Computed values

Calculations on Rb2PtAs2 (100) in Cmcm, #63 (slab thickness = 9.9 Å) with HLE16 yield a WF of 2.73 eV.
With DFT-PBEsol, we obtain for the (110) surface of NbPtSi in Pnma (6.6 Å film) (remark: doubtful: this method may have relaxed the cell to another structure than the given one) a WF of 4.44 eV.
With hybrid DFT (HSE06), we obtain for Ti3TaIn2C2 (11-20) in P3m1, #156 (slab thickness = 7.8 Å) a WF of 3.44 eV.
With hybrid DFT (HSE06), we obtain for a (0001) surface slab of Ti2VMo2 (~14 Å thick, indexed on the ordered crystal's axes, outermost Ti replaced by Nb) a WF of 3.45 eV.
With DFT-PBEsol, we obtain for TiPSe (001) in Immm, #71 (slab thickness = 12.0 Å) a WF of 5.02 eV.
With HISS, we obtain for PtAg3 (11-20) in R-3m, #166 (slab thickness = 4.2 Å) a WF of 4.16 eV.
Calculations on Ti6BP2 (10-10) in P-62m, #189 (slab thickness = 11.3 Å) with BLYP yield a WF of 2.92 eV.
With hybrid DFT (HSE06), we obtain for Fe5Pt3Pd2 (101) in P4/mmm, #123 (slab thickness = 10.6 Å) a WF of 4.40 eV.